DFT results

When cubic NaPbTiBiO6 (#216) is calculated with DFT-r2SCAN, the calculated band gap is 1.34 eV.
When cubic SrIn3 (#221) is calculated with DFT-PBEsol, the calculated band gap is 0.00 eV.
When BaAlCuS3 (Cmcm) is calculated with DFT-HSE06, the calculated band gap is 1.74 eV.
We ran M06-SX on orthorhombic SrRuAl2 (#63) and found that its calculated band gap is 0.00 eV.
When orthorhombic Ga2GeO5 (#58) (at 5 GPa) is calculated with DFT-HSE06, the calculated band gap is 4.60 eV.
We ran HSEsol on a sheet of InBr3 and found that its calculated band gap is 4.13 eV.
When orthorhombic EuIn2 (#74) (on the lattice of EuCd2) is calculated with DFT-r2SCAN, the calculated band gap is 0.00 eV.
When tetragonal KLaZrSnO6 (#112) is calculated with DFT-HSE06, the calculated band gap is 4.87 eV.
We ran DFT-HSE06 on orthorhombic ordered Cd0.75Hg0.25Te (#42) (+1.5% uniaxial strain along [110], other dimensions held) and found that its calculated band gap is 1.01 eV. In the lab, Cd0.75Hg0.25Te (alloy, F-43m) shows an optical gap of 1.15 eV (film, electrodeposited as x = 0.72, annealed at 300 C with Hg loss, optical absorption).
When tetragonal Sc4FePd (#123) is calculated with PBEsol+SOC, the calculated band gap is 0.00 eV.
We ran MS2 on tetragonal Ba2Au4CuGe3 (#115) and found that its calculated band gap is 0.00 eV.
When Pb2ZnSnTe4 (P4/mmm) (at 0.5 GPa) is calculated with DFT-PBEsol, the calculated band gap is 0.00 eV.
We ran DFT (LDA) on cubic Ba4Fe (#221) and found that its calculated band gap is 0.00 eV.
We ran r²SCAN+rVV10 on monoclinic MoSeTe (#8) (-1.5% biaxial strain in the (100) plane, other dimensions held) and found that its calculated band gap is 0.92 eV.
When Li2MnSiSe4 (I-4) is calculated with DFT-r2SCAN, the calculated band gap is 2.43 eV.
When tetragonal Hf2MnPt9 (#123) (no spin) is calculated with DFT-HSE06, the calculated band gap is 0.00 eV.
We ran HSE06+D3 on orthorhombic C2H6IBi (#61) and found that its calculated band gap is 3.57 eV.
We ran DFT-HSE06 on orthorhombic Ag3AsS4 (#31) and found that its calculated band gap is 1.72 eV.
We ran HSE06+D3 on triclinic C12H12N2O2 (#2) (at 3 GPa) and found that its calculated band gap is 0.80 eV.
When monoclinic Pb2H2Cl4 (#14) is calculated with evGW0@r²SCAN, the calculated band gap is 2.21 eV.
When MgCu4Sn (F-43m) (-2.25% uniaxial strain along [001]) is calculated with SCAN, the calculated band gap is 0.00 eV.
We ran DFT-HSE06 on post-aragonite CaCO3 (Pmmn) and found that its calculated band gap is 6.28 eV.
When tetragonal MnCdGe2As4 (#82) is calculated with DFT-r2SCAN (remark: doubtful: the gap is so narrow that the bands may be crossed or inverted), the calculated band gap is 0.06 eV.
When Pb3BiO6 (R-3) is calculated with BLYP, the calculated band gap is 0.00 eV.
We ran rev-vdW-DF2 on HfTa2W8 (C2/m) and found that its calculated band gap is 0.00 eV.
When orthorhombic ordered YSc0.5In0.5N2 (#25) is calculated with DFT-HSE06, the calculated band gap is 1.84 eV.
We ran DFT-PBEsol on monoclinic Nb2MnSe4 (#12) (spins ferromagnetic) and found that its calculated band gap is 0.00 eV.
When monoclinic BaAg2SiS3Se (#8) is calculated with rSCAN, the calculated band gap is 1.23 eV.
When SiSn (P-3m1) (+1% uniaxial strain along [11-20]) is calculated with evGW@r²SCAN (remark: doubtful), the calculated band gap is 0.73 eV.
When orthorhombic ZrTi2N (#65) is calculated with MS-B86bl, the calculated band gap is 0.00 eV.
When rhombohedral Co2RuSi2 (#160) (on the lattice of Co2NiSi2) is calculated with DFT (LDA), the calculated band gap is 0.00 eV.
We ran DD-RSH-CAM on monoclinic C8H8N4O2 (#14) (at 2 GPa) and found that its calculated band gap is 7.23 eV.